DFT results

## Cd2SrP2, (0001)-cut slab, film thickness ~15 Å, plane indexed on the ordered lattice, Zn replacing the outermost Cd atoms
DFT (PBEsol) results
electron affinity: 4.58 eV

## rhombohedral ordered GaTe0.5Se0.5 (#160), two-dimensional crystal, 1-layer slab
PBE+D3(BJ) results
remark: doubtful
electron affinity: 3.82 eV

## rhombohedral ordered YSc0.5Al0.5N2 (#160), (11-20)-oriented surface, 8.1 Å thick film
DFT (PBEsol) results
electron affinity: 2.56 eV

## CdCl2-type cadmium bromide (#166), two-dimensional crystal, 1-layer slab
HSEsol results
electron affinity: 3.62 eV

## trigonal ordered PtSe0.25S1.75 (#156), two-dimensional crystal, 2-layer-thick film
PBE+D3(BJ) results
remark: doubtful
electron affinity: 4.88 eV

## SnZnSe2 (R3m), sheet, 1 layer
PBE+D3(BJ) results
remark: doubtful
electron affinity: 4.83 eV

## Bi3SbTe6 (Cm), sheet, 2 layers
r2SCAN+D3(BJ) results
remark: doubtful
electron affinity: 4.36 eV

## GaAlS3 (Cc), (010) surface, 12.8 Å film
r2SCAN meta-GGA results
electron affinity: 4.15 eV

## orthorhombic ordered InAs0.5Sb0.5 (#31), (100)-oriented surface, 9.1 Å thick film
HSEsol results
electron affinity: 3.92 eV

## trigonal ordered Ga0.5Al0.5N (#156), (11-20)-oriented surface, 6.3 Å thick film
vdW-DF results
electron affinity: 3.50 eV

## rock-salt cesium chloride, (001)-oriented surface, 14.2 Å thick film
DFT (PBE) results
electron affinity: 1.13 eV

## MoCoSi (F-43m), (110) surface, 7.8 Å film
DFT (PBE) results
electron affinity: 4.72 eV

## tetragonal tin monoxide, two-dimensional crystal, 2-layer-thick film
rev-vdW-DF2 results
electron affinity: 3.55 eV
observed: SnO (P4/nmm): electron affinity = 3.8 eV (printed film about 4 nm thick, UPS)

## rock-salt magnesium oxide, (001)-oriented surface, 6.3 Å thick film
rSCAN results
electron affinity: 1.41 eV
observed: MgO (Fm-3m): electron affinity = 1.2 eV

## monoclinic aluminum niobate, (100)-oriented surface, 5.8 Å thick film
DFT (PBE) results
electron affinity: 3.89 eV

## wurtzite HgTe (P63mc), (10-10) surface, 4.0 Å film
DFT (PBEsol) results
electron affinity: 4.03 eV
observed: HgTe (F-43m): electron affinity = 5.5 eV